DFT results

crystal	system	method	remark	result
CHOH(a) → COH(a) + H(a) on the Si-terminated (111) face of TiSi2, Strukturbericht C54	-	harmonic transition-state theory on optB88-vdW//rev-vdW-DF2	the same calculation in rev-vdW-DF2 missed its lab check on barriers	log10 of the forward rate coefficient in s⁻¹ at 200 °C 6.6; log10 of the forward rate coefficient in s⁻¹ at 300 °C 7.7; log10 of the forward rate coefficient in s⁻¹ at 400 °C 8.6; log10 of the reverse rate constant in s⁻¹ at 300 °C, per site at unit coverages 7.9
reaction of adsorbed cyclo[C(CH2)CHCHCHCH] with adsorbed O to adsorbed cyclo[C(CH)CHCHCHCH] and OH on Ru(0001)	-	harmonic transition-state theory on rev-vdW-DF2	this method missed its lab check on barriers	200 °C forward rate constant per site at unit coverages, log10(k/s⁻¹) -3.9; 300 °C forward rate constant per site at unit coverages, log10(k/s⁻¹) -0.9; 400 °C forward rate constant per site at unit coverages, log10(k/s⁻¹) 1.2; log10 of the reverse rate constant in s⁻¹ at 300 °C, per site at unit coverages 5.9
reaction SiH4* → SiH3* + H* on Ni/Si-terminated NiSi(111) precovered with 1.9 (Cp) per nm²	surface cell area 1.54 nm²	harmonic transition-state theory on RPBE//rev-vdW-DF2	the surface itself rearranges	log10 of the forward rate coefficient in s⁻¹ at 200 °C 9.2; log10 of the forward rate coefficient in s⁻¹ at 300 °C 9.4; log10 of the forward rate coefficient in s⁻¹ at 400 °C 9.5; log10 of the reverse rate constant in s⁻¹ at 300 °C, per site at unit coverages 0.3; decadic logarithm of the reactive sticking coefficient at 300 °C in the absence of blocking by the layer -4.9
the reaction Al(CH3)2F* → Al(CH3)2* + F* on Mo(321)	-	harmonic transition-state theory on RPBE//rev-vdW-DF2	-	log10 of the forward rate coefficient in s⁻¹ at 200 °C 13.0; log10 of the forward rate coefficient in s⁻¹ at 300 °C 13.1; log10 of the forward rate coefficient in s⁻¹ at 400 °C 13.1; log10 of the reverse rate constant in s⁻¹ at 300 °C, per site at unit coverages 7.8; log10 of the probability of reaction per surface impingement from the gas at 300 °C 0.0
the reaction Al(CH3)3Cl* + WOCl3* → Al(CH3)2Cl* + WO(CH3)Cl3* on W(110)	-	harmonic transition-state theory on r²SCAN+rVV10//rev-vdW-DF2	the same calculation in rev-vdW-DF2 missed its lab check on barriers; a bond is so stretched that an adsorbate may be little more than its pieces; the barrier may be far too high, as the path may not begin at the reactant's lowest pose; only an estimate, as no saddle converged; further bonds break past the saddle	200 °C forward rate constant per site at unit coverages, log10(k/s⁻¹) -22.9; 300 °C forward rate constant per site at unit coverages, log10(k/s⁻¹) -16.3; 400 °C forward rate constant per site at unit coverages, log10(k/s⁻¹) -11.7
reaction of Ir(CH2CHCH2)* with O* forming Ir* and CH2CH(CH2)O* on Ir(111)	-	harmonic transition-state theory on r²SCAN+rVV10//rev-vdW-DF2	the same calculation in rev-vdW-DF2 missed its lab check on barriers; the saddle is only one stage's, and another may be higher; DFT didn't follow the whole path	200 °C forward rate constant per site at unit coverages, log10(k/s⁻¹) -6.2; 300 °C forward rate constant per site at unit coverages, log10(k/s⁻¹) -3.0; 400 °C forward rate constant per site at unit coverages, log10(k/s⁻¹) -0.8; log10 of the reverse rate constant in s⁻¹ at 300 °C, per site at unit coverages 7.6
CH2C(O)CHC(C)O* → CH2C(O)CHCO* + C* on Co(0001)	-	harmonic transition-state theory on rev-vdW-DF2	this method missed its lab check on barriers	log10 of the forward rate coefficient in s⁻¹ at 200 °C 4.1; log10 of the forward rate coefficient in s⁻¹ at 300 °C 5.8; log10 of the forward rate coefficient in s⁻¹ at 400 °C 7.0; log10 of the reverse rate constant in s⁻¹ at 300 °C, per site at unit coverages 6.9
reaction Cu(iPr-amd)* + O* → Cu* + CH3CH(CH3)NC(CH3)(O)NCH(CH3)CH3* on Cu(111)	iPr-amd: N,N'-diisopropylacetamidinate	harmonic transition-state theory on rev-vdW-DF2	this method missed its lab check on barriers	200 °C forward rate constant per site at unit coverages, log10(k/s⁻¹) -5.0; 300 °C forward rate constant per site at unit coverages, log10(k/s⁻¹) -2.0; 400 °C forward rate constant per site at unit coverages, log10(k/s⁻¹) 0.1; log10 of the reverse rate constant in s⁻¹ at 300 °C, per site at unit coverages 11.7